DFT results

Crystal & Space group & Theory & Relative energy vs. the Fd3̄m polymorph [meV per atom] \\
\hline
HfS2 & Pa-3 & rev-vdW-DF2 & 242.5 \\
rutile SnO₂ & P4₂/mnm & LAK & -302.0 \\
SiO2 & P6222 & SevenNet-0 (machine-learned potential) & -0.26 \\